compound; functional; remark; calculated Eg(bottom layer) [eV]; calculated Eg(top layer) [eV]
1L-In2Se3-tet/1L-PtSSe; HSE06 with r2SCAN's spin-orbit shift; -; 2.111; 1.504
1L-SnS/1L-CdPSe₃; HSE06 with r2SCAN's spin-orbit shift; -; 2.368; 2.126
WSTe on WSe2; HSE06 with r2SCAN's spin-orbit shift; -; 1.720; 1.649
PtTeSe on HfSeS; HSE06 with r2SCAN's spin-orbit shift; -; 1.411; 1.131
1L-GeI₂/1L-MoTe₂; HSE06 with r2SCAN's spin-orbit shift; -; 1.367; 2.665
1L-HfS₂/1L-WSe₂; HSE06 with r2SCAN's spin-orbit shift; -; 1.720; 2.007
1L-WSe₂/1L-ZrNI; HSE06 with r2SCAN's spin-orbit shift; -; 1.168; 1.720
1L-MoSi₂N₄/1L-PtTe₂; HSE06 with r2SCAN's spin-orbit shift; -; 0.646; 2.396
1L-MoₓW₁₋ₓSe₂ (x = 0.75)/1L-ZrSSe; HSE06 with r2SCAN's spin-orbit shift; -; 1.376; 1.776
1L-SnS/1L-MoSSe; HSE06 with r2SCAN's spin-orbit shift; -; 1.938; 2.126
PtO2 on In2Se3-tet; HSE06 with r2SCAN's spin-orbit shift; -; 1.504; 3.429
1L-phosphorene/1L-GeI₂; HSE06 with r2SCAN's spin-orbit shift; -; 2.665; 1.554
1L-SnS₂/1L-SnSe; HSE06 with r2SCAN's spin-orbit shift; unreliable, as it has next to no gap; 1.510; 2.457
1L-MoTeS/1L-MoₓW₁₋ₓS₂ (x = 0.75); HSE06 with r2SCAN's spin-orbit shift; -; 2.064; 1.490
1L-HfSeS/1L-MoₓW₁₋ₓTe₂ (x = 0.25); HSE06 with r2SCAN's spin-orbit shift; unreliable, as it has next to no gap; 1.223; 1.411
1L-HgI₂/1L-MoS₂; HSE06 with r2SCAN's spin-orbit shift; -; 2.074; 2.560
1L-TiNBr/1L-ZnPS₃; HSE06 with r2SCAN's spin-orbit shift; -; 3.430; 1.597
1L-MoS₂/1L-MgAl₂S₄; HSE06 with r2SCAN's spin-orbit shift; -; 3.018; 2.074
1L-ZrSe₃/1L-HfS₂; HSE06 with r2SCAN's spin-orbit shift; -; 2.007; 1.222
1L-MoTeS/1L-MoₓW₁₋ₓSe₂ (x = 0.25); HSE06 with r2SCAN's spin-orbit shift; -; 1.741; 1.490
WSSe on PtSeTe; HSE06 with r2SCAN's spin-orbit shift; -; 1.131; 1.904
1L-PtSTe/1L-MoₓW₁₋ₓSe₂ (x = 0.5); HSE06 with r2SCAN's spin-orbit shift; -; 1.759; 1.230
1L-SnSe₂/1L-WTe₂; HSE06 with r2SCAN's spin-orbit shift; unreliable, as it has next to no gap; 1.139; 1.452
1L-WTeS/1L-MoSi₂N₄; HSE06 with r2SCAN's spin-orbit shift; -; 2.396; 1.649
1L-MoSeTe/1L-PtSTe; HSE06 with r2SCAN's spin-orbit shift; -; 1.230; 1.592
1L-SnSe₂/1L-HfS₃; HSE06 with r2SCAN's spin-orbit shift; -; 1.937; 1.452
GaSe on ZrNBr; HSE06 with r2SCAN's spin-orbit shift; -; 2.579; 2.983
1L-ZrNI/1L-ZrNCl; HSE06 with r2SCAN's spin-orbit shift; -; 2.881; 1.168
1L-ZrS₃/1L-SnS₂; HSE06 with r2SCAN's spin-orbit shift; -; 2.457; 2.013
1L-MoTeSe/1L-PtSSe; HSE06 with r2SCAN's spin-orbit shift; -; 2.111; 1.592
PtSeS on Mo0.75W0.25S2; HSE06 with r2SCAN's spin-orbit shift; -; 2.064; 2.111
1L-PtTeSe/1L-WTeS; HSE06 with r2SCAN's spin-orbit shift; -; 1.649; 1.131